* solid Ti(C12H21Si)2 (C12H21Si has SMILES Cc1c(C)c([Si](C)(C)C)[c-](C)c1C), molecular crystal, space group Cmce, 2 formula units per primitive cell: rev-vdW-DF2 average Ti–C bond length 2.307 Å, shortest intermolecular d(C···H) 2.53 Å, shortest intermolecular H···H distance 2.15 Å, shortest intermolecular C···C distance 3.63 Å